First-principles data

PdHfSb(010) [Pnma], 8.7 Å thick by r2SCAN meta-GGA => average nearest-neighbor distance ⟨d_NN⟩ 2.691 Å, extent of the slab's atomic coordinates along the surface normal 7.285 Å, separation of the closest pair of atoms 2.606 Å
AgS2 [P2/c], neutral Li in an interstitial position, S-rich case, periodic cell with 24 atoms by r2SCAN+D3(BJ)-ATM => defect formation enthalpy ΔH_f -1.82 eV
Ga2MnO4 [C2/m] by DFT (PBEsol) (remark: not the ground state) => Debye temperature Θ_D from the average sound velocity 442.5 K
Cu2ScMg [P4/mmm], Zn atom occupying a Cu lattice site, sublattice concentration 1/16 by DFT (PBEsol) => density of states N(E) averaged over approximately E_F ± 0.4 eV 0.531 states/eV per atom